Simulation summary

According to r2SCAN+rVV10, Nb_3 on clean rutile TiO2(110) (lowest heaped or upright form) (remark: depends on the slab's thickness) has a shortest Nb-Nb internuclear distance in the cluster of 2.20 Å, a shortest distance to a surface O atom of 2.02 Å, a net atomic charge summed over the cluster, Bader method of 2.14 e, a net spin magnetisation of the cluster by Hirshfeld partitioning of 2.7 μB and an E_adh, frozen free-cluster reference (positive = bound) of 7.70 eV.

According to PBEsol, the band of the antisymmetric N-C stretch of CH3 bonded to N (mixed with the rock of CH3 bonded to N; 2 modes per cell) at the reacting site after the step O-SiMe3* + SiH(NMe2)3 → O-SiH(NMe2)2* + SiMe3(NMe2) (earlier: SiMe3(NMe2) binds at O-H and loses NMe2 as HNMe2) on α-cristobalite SiO2(101) surface with 4.9 single silanol groups per nm² (1.6 nm² cell) (remark: the product may have lower forms) has an average interatomic distance in the bonds that stretch of 1.454 Å.

According to r2SCAN, an O atom (bonded to 2 In and 1 Zn; 3.95 Å from the defect) at interstitial H (charge -1; as a hydroxyl; nearest metals In at 2.6 Å, In at 2.7 Å, Ga at 2.7 Å, In at 2.8 Å and In at 3.0 Å) in amorphous In-Ga-Zn oxide (In:Ga:Zn = 2:1:2) (remark: not checked against measurements; a learned potential made the glass; it may ionize in a larger cell; metals trap two of the electrons, and in HSE06 such forms are almost never as stable as charge +1; includes a lasting rearrangement of the glass; without the cell's charged background, about 0.2 eV higher per unit of positive charge; with the core hole its sign may differ) has an O 1s binding energy shift in the initial-state approximation, relative to the O mean in the pristine film of 0.36 eV and an initial-state chemical shift of the O 1s XPS binding energy from the same atom's defect-free value of 0.24 eV.

According to r2SCAN+rVV10, the reaction Si-CH3 + HBr → Si-Br + CH4 of one molecule with one Si-CH3 bond in Si40C44H60 model of a-SiC:H at 42 at% H (at one 1.89 Å bond picked as typical, with the attacked Si bonded to 4 C, and the leaving C to 3 H and 1 Si at angles of 111°, 111° and 112° to the bond, with the molecule beside it, before it reacts) (remark: the glass is a bond-switching model) has a Bader charge on the attacked Si atom of 2.73 e, an atoms-in-molecules (AIM) net charge of the leaving carbon of -0.71 e, a Bader charge q of the Br from the incoming molecule of -0.30 e and a Bader charge of the transferred hydrogen of 0.21 e.

According to detailed balance with unit sticking on rev-vdW-DF2, Al(C2H5)F2 adsorbed on the Al/Ru-terminated RuAl(110) surface (remark: this method missed its lab check on binding energies) has a base-10 logarithm of the desorption rate constant in s⁻¹ at 200 °C of -0.8, a base-10 logarithm of the desorption rate constant in s⁻¹ at 300 °C of 2.6 and a base-10 logarithm of the desorption rate constant in s⁻¹ at 400 °C of 4.9.

At the HSE06 on r2SCAN+rVV10 geometries level, a 6-layer WSe2 slab with layer registry AbA BcB CaC AbA BcB AbA, anions in capitals (sites lettered from the bottom, anions in capitals) (remark: not checked against measurements) shows a layer-projected weight of the conduction band minimum (CBM) on layer 5 from the bottom of 4 % and a layer-projected weight of the conduction band minimum (CBM) on layer 6 from the bottom of 1 %.

According to r2SCAN ΔSCF, a Ga atom (with a share of the trapped electrons; neighbours O at 1.88, 1.90 and 1.92 Å; nearest metal In at 2.58 Å; 1.55 Å from the defect) at an O vacancy with one H 4.2 Å away (charge -1; as H on metal; the missing O was bonded to 1 In and 3 Zn; the metals nearest to the vacant site are Ga at 1.5 Å, In at 1.8 Å, Zn at 2.5 Å, Zn at 2.6 Å and Zn at 3.3 Å) in amorphous phase of In-Ga-Zn-O with 1:1:4 cation stoichiometry (remark: not checked against measurements; a learned potential made the glass; metals trap two of the electrons, and in HSE06 such forms are almost never as stable as charge +1; without the cell's charged background, about 0.2 eV higher per unit of positive charge) has a core-electron binding energy shift ΔCEBE of Ga 2p from the Ga mean in the defect-free film of -0.28 eV.

At the harmonic transition-state theory on r2SCAN+rVV10//rev-vdW-DF2 level, the H2O + F → HF + OH reaction with all species adsorbed on Pt(111) (remark: the same calculation in rev-vdW-DF2 missed its lab check on barriers; a lower minimum than the products' lies just after the saddle; the saddle is mainly another motion than the bond's breaking) shows a log10 of the reverse reaction rate per site in s⁻¹ at unit coverages and 300 °C of 12.7.

At the G0W0@ωB97X-D3(BJ)//ωB97X-D3(BJ) level, gaseous AlMe(Me-amd) (name: (N,N'-dimethylacetamidinato)(methyl)aluminium) (remark: not checked against measurements) shows a binding energy of occupied level 19, counted from the highest, with levels of like energy grouped of 23.4 eV, a binding energy of occupied level 20, counted from the highest, with levels of like energy grouped of 24.1 eV, a binding energy of occupied level 21, counted from the highest, with levels of like energy grouped of 26.9 eV and a binding energy of occupied level 22, counted from the highest, with levels of like energy grouped of 29.6 eV.

At the DD-PBE0 on HSE06 geometries level, Al on Y's site next to Al on Y's site in cubic Y2O3 (Ia-3) (charge +1, spin 1/2, on the Y site with 6 O at a mean 2.28 Å and the Y site with 6 O at a mean 2.28 Å, about C1 symmetry, nucleus: Al with 4 O at 1.82 to 1.88 Å, part of the defect, 3.02 Å from the atom with the most spin) (remark: a lower, rearranged state exists) shows a quadrupole coupling constant CQ(²⁷Al) of -5.23 MHz and a spin-up minus spin-down electron count in the atom's Voronoi cell of -0.004 electrons.

At the rev-vdW-DF2 level, subsurface interstitial S under the Si-terminated IrSi(011) surface (axes b < a < c, 1.3 S atoms/nm², most stable site up to 2.15 Å deep) (remark: this method missed its lab check on pure metals; metastable, as a structure with a displaced host atom lies over 1 eV lower) shows an E_abs (S reference: H2S(g) − H2(g), exothermic if < 0) of 2.54 eV and an energy referenced to sulfur adsorbed on the surface of 3.81 eV.

According to rev-vdW-DF2 on r2SCAN+rVV10 geometries, one B guest atom on free-standing monolayer h-BN containing a four-atom pore (one N site and its three neighbours) whose 6 rim atoms each bear one H (remark: barely checked against measurements; a lower state that displaces an atom of the sheet isn't counted) has an Eb (most stable site, vs. free atom, positive when bound) of 2.44 eV and a ΔE vs a pristine-sheet adatom (deepest site) of -1.79 eV.

According to PBEsol on HSE06 geometries, Co on Hf's site in HfZrO4 (Pc) (polar orthorhombic phase, Hf and Zr in alternate (001) planes, charge -2, spin 3/2, about C1 symmetry, nucleus: O with 1 Zr at 2.05 Å, 1 Hf at 2.07 Å and 1 Co at 2.08 Å, 2.08 Å from the atom with the most spin) has an a_iso(¹⁷O) of -12.8 MHz, an anisotropic ¹⁷O hyperfine coupling constant b (A∥ = a + 2b) of -2.74 MHz, an oxygen-17 quadrupole coupling constant (QCC) of 1.75 MHz and a spin-up minus spin-down electron count in the atom's Voronoi cell of 0.055 electrons.

According to PBEsol ΔSCF on r2SCAN+rVV10 geometries, a surface Ta atom (bonded to 10 Ta, and to F of the adsorbate; level with the adsorbate-free surface's top heavy atom; one of 4 alike) beside reacted MoF6 (split into F4Mo (on Ta) and 2 × F (on Ta)) on bare Ta(110) slab (coverage 0.81 per nm²) (remark: its lab check passed, but had no case like this; other products may be lower) has a Ta 4f7/2 core-level binding energy relative to EF (calibrated against one experimental peak) of 22.07 eV and a Ta 4f7/2 binding energy shift relative to the substrate peak of 0.50 eV.

At the rev-vdW-DF2 level, Ti-for-W substitution in a suspended 2H Janus WSSe monolayer (remark: depends on the cell's size; such values missed their lab check) shows a (0/+1) thermodynamic transition level above the valence band edge of -0.21 eV, a (0/+1) thermodynamic transition level below the conduction band edge of 1.95 eV and an absolute (+1/0) transition level (vacuum level = 0) of -5.85 eV.

At the r2SCAN level, titanium replacing aluminum in Ru2Al3 (#139) (the lowest of the inequivalent sites, rich limits set by the pure elements or spontaneous vacancies, ignoring other compounds) (remark: not checked against measurements) shows a defect formation energy of dissolved Ti, Ru-rich chemical potentials, bulk Ti reference of -1.76 eV and a defect formation energy of dissolved Ti, Al-rich chemical potentials, bulk Ti reference of -0.49 eV.

At the TASK on r2SCAN+rVV10 geometries level, 2H-phase MoTe2 (P63/mmc) with 2.08% N-for-Te substitution (dopant concentration 5.4×10²⁰ cm⁻³) (bulk layered crystal, periodic array of neutral dopants, at the undoped r2SCAN+rVV10 lattice, no spin-orbit coupling) (remark: not checked against measurements; its carriers are neither clearly free nor bound; the valence band edge is ill-defined) shows a theoretical average position of the spin-minority impurity-derived gap band with respect to the valence band top of 0.30 eV, a theoretical offset from the valence band maximum to the lower edge of the minority-spin in-gap dopant band of 0.24 eV, a theoretical in-gap IB maximum, E_max − Ev (minority spin) of 0.38 eV, an occupied fraction of the minority-spin impurity band in the gap of 11 %, a N character of the minority-spin in-gap impurity band of 8 % and a proportion of the impurity-induced minority-spin gap states on the nitrogen atom's nearest neighbours of 14 %.

According to r2SCAN+rVV10, the band of the antisymmetric C-H stretch of CH3 bonded to Si (2 modes per cell) at the reacting site after the step SiH3CH3(g) → SiH2CH3* + H* (at the two atoms of one dimer (bare Ge and bare Ge)) on clean Ge(001)-2×1 (2.6 nm² cell) (remark: the product may have lower forms) has an average interatomic distance in the bonds that stretch of 1.094 Å and a k∥ (Cartesian, interatomic, along the bond) of 30.1 eV/Å².

According to HSE06+D3(BJ)//r2SCAN+rVV10, a single Ir adatom on hydroxylated monoclinic HfO2(-111), with 2.3 terminal OH and 2.3 bridging OH per nm² (including any reaction with the surface) (remark: the same calculation in r2SCAN+rVV10 missed its lab check; it reacts with the surface, and a lower structure may well be missing) has a −E_ads, relative to the free atom (positive for stable adsorption) of 3.85 eV.

According to HSE06, Zn on In's site next to Zr on In's site in bixbyite In2O3 (Ia-3) (in its lowest form at each charge) (remark: the supercell may bias an open shell's anisotropy; not checked against measurements) has a P_min (q = +1, EF at VBM), lowest principal value of the elastic dipole tensor Pij (P > 0 for expansion) of -4.9 eV, an elastic dipole tensor, middle principal component, q = +1, EF at VBM, positive if the defect expands the lattice of -3.3 eV and a largest principal value of the elastic dipole tensor in charge state +1 with the Fermi level at the VBM (positive for lattice expansion) of -1.6 eV.

According to HSE06, interstitial O near the SiO2/4H-SiC interfaces on both polar faces (2.0 Å into the amorphous SiO2 from interface 2, the C face, (000-1), of 4H-SiC against SiO2, bonded to 1 O + 1 Si at charge 0, bonded to 2 Si at charge -2, Fermi level at the VBM of 4H-SiC, against O2 molecules) (remark: one site in one model; not checked against measurements) has a ΔEf, charge state 0 of 1.41 eV.

According to rev-vdW-DF2, the reaction Rh(acac)(cod)* → Rh(cod)* + acac* on Rh(111) precovered with 23.5 B per nm² (1.57 nm² cell, acac: acetylacetonate, cod: 1,5-cyclooctadiene) (remark: the layer has a lower arrangement that the search missed; the barrier may be far too high, as the path may not begin at the reactant's lowest pose; the saddle has no imaginary mode on a rigid slab; the surface itself rearranges; the search may have missed a lower arrangement of the layer; DFT didn't follow the whole path; the saddle is mainly another motion than the bond's breaking) has a d(Rh–O) at the transition state for the bond being cleaved of 2.26 Å, a total net Bader charge of the adsorbed species in the TS geometry of -0.74 e and a ZPE difference between transition state and initial state of -0.03 eV.

At the r2SCAN-D4/SMD//B3LYP-D4 level, the aqueous cleavage of the Si-O bond of Si(OSiH3)2(O⁻)-OSiH3 (a cluster model of SiO2 in an alkali) by F⁻ (3 further explicit waters, etchant at 1 mol/L, associative path) (remark: this method missed its lab check; the change with temperature is unreliable; a structure keeps a stray imaginary mode; continuum solvation is poor at so high a charge) shows a lg(k/s⁻¹) per bond from Eyring theory at 80 °C and c(etchant) = 1 mol/L of 1.0.

At the rev-vdW-DF2 level, the reaction TaCl5* + Si* → TaCl4* + SiCl* on Si-terminated TaSi2(10-12) precovered with 11.8 Si per nm² (1.53 nm² cell) (remark: this method missed its lab check on clean surfaces' barriers; a ligand has nearly left the adsorbed molecule; the surface itself rearranges) shows a transition-state energy relative to the separately adsorbed reactants of 0.67 eV.

At the r2SCAN on HSE06 geometries level, N on O's site next to N on O's site in hexagonal La2O3 (P-3m1) (charge +3, spin 1/2, on the O site with 4 La at a mean 2.39 Å and the O site with 4 La at a mean 2.39 Å, about Ci symmetry, nucleus: O with 4 La at 2.38 to 2.46 Å, 2.87 Å from the atom with the most spin, mean of 2 alike) shows an oxygen-17 quadrupole coupling constant (QCC) of -0.56 MHz and a spin-up minus spin-down electron count in the atom's Voronoi cell of 0.014 electrons.

According to HSE06 on r2SCAN geometries, an O atom (bonded to 2 In and 2 Zn; to 2 In and 3 Zn without the defect; 3.41 Å from the defect) at an O vacancy holding two H (charge 0; as two H on metals; the missing O was bonded to 2 In and 2 Zn; nearest metals In at 2.1 Å, Zn at 2.2 Å, Zn at 2.4 Å, In at 2.8 Å and Zn at 3.0 Å) in a-InZnO (In:Zn = 1:2) (remark: such values missed their lab check; a learned potential made the glass; includes a lasting rearrangement of the glass) has a nuclear quadrupole coupling constant C_Q of ¹⁷O of 1.79 MHz.

At the HSE06 on r2SCAN geometries level, a Ga atom (bonded to 4 O at 1.81 to 1.88 Å) in amorphous In-Ga oxide (In:Ga = 1:5) (defect-free, quenched sample 7) (remark: such values missed their lab check; a learned potential made the glass; the sign means little, as η is near 1) shows a ⁷¹Ga quadrupole coupling constant (C_Q) of -17.4 MHz.

According to r2SCAN-D4/SMD//B3LYP-D4, the aqueous-phase hydrolysis of the Ge-Si linkage by H3O⁺ in the GeH3-SiH3 cluster representing SiGe (3 further explicit waters, etchant at 1 mol/L, direct path with no adduct) (remark: this method missed its lab check; the change with temperature is unreliable; ωB97M-V's barriers for Ge and SiGe are far above those from measured etch rates) has a lg(k/s⁻¹) per bond from Eyring theory at 80 °C and c(etchant) = 1 mol/L of -16.3 and a lg(k/s⁻¹) per bond from Eyring theory at 160 °C and c(etchant) = 1 mol/L of -12.4.

At the PBEsol on HSE06 geometries level, rhodium replacing silicon in β-Si3N4 (charge -2, spin 3/2, about Cs symmetry, nucleus: Rh with 4 N at 2.00 to 2.07 Å, part of the defect and with the most spin) shows a spin-up minus spin-down electron count in the atom's Voronoi cell of 1.861 electrons.

According to r2SCAN, the yttrium-zirconium pair (Y_Al–Zr_Al) in w-AlN (in its lowest form at each charge) (remark: not checked against measurements) has a charge-state -1 relaxation volume, Fermi level pinned to the valence band edge of 23.2 Å^3, a relaxation volume in charge state -1 with the Fermi level at the conduction band minimum of 16.5 Å^3, a change in formation energy per unit tensile biaxial strain in the (001) plane for charge state -1 with the Fermi level at the valence band maximum of -746 meV/%, a lowest slope of formation energy vs. tensile strain among defect orientations, uniaxial stress along [100], charge -1, Fermi level at the valence band maximum of -277 meV/% and a strain coefficient of the formation energy (tension positive) for uniaxial loading along [100] with free lateral relaxation, most positive over orientations, charge -1, Fermi level at EV of -260 meV/%.

At the HSE06 band edges on the r2SCAN+rVV10 line-up level, a slab of hexagonal wurtzite Al0.67Sc0.33N(0001) in contact on both sides with the (0001) surface of short-circuited ruthenium electrodes (8 cation planes thick, ordered alloy with zigzag chains of the rarer cation, hcp Ru strained to fit the film, abrupt single-domain model, with 1 N added for each outermost cation at its top interface, polarized toward the top interface) (remark: this method missed its lab check) shows an n-type SBH (polarization away from the interface) of 1.88 eV, an electron Schottky barrier height with polarization pointing toward the interface of 2.31 eV, a hole barrier Φh at the interface with negative bound polarization charge of 2.41 eV and a Φp (P pointing toward the interface) of 1.98 eV.

According to DD-r2SCAN, germanium replacing aluminum in alpha-Al2O3 (#167) (net spin 1 μB at charge 0 and 0 μB at charge -1) (remark: one charge is never the lowest (negative U)) has a configuration coordinate displacement ΔQ for the 0/-1 transition of 2.20 amu^½ Å and a largest atomic displacement between the 0 and -1 charge states of 0.18 Å.